First-principles data

the reaction CH2CCH* + O* → CHCCH* + OH* on the W(110) surface was studied in rev-vdW-DF2, where its r(C···H) of the scissile bond in the transition structure equals 1.57 Å, its TS H···O distance (bond formation) equals 1.11 Å, its magnitude of the TS imaginary frequency with the slab atoms held fixed equals 842 cm-1, its net Bader charge of the adsorbate at the transition state equals -2.16 e and its zero-point energy contribution to the forward activation barrier equals -0.15 eV.